Compound, Space group, Method, Result
Tl5Zn2F13, "I4/mmm, #139", r2SCAN meta-GGA, density 8.04 g/cm3; energy relative to the most stable decomposition products 37 meV atom⁻¹; cohesive energy Ec 3.39 eV/atom
NiZr4S8, P3m1, r2SCAN meta-GGA, largest atom-resolved magnetic moment 0.91 μ_B; magnetization 0.00 T; abs((N_↑ − N_↓)/(N_↑ + N_↓)) at EF 0.0 %; energy by which FM order is favored over the best competing order -5 meV per magnetic atom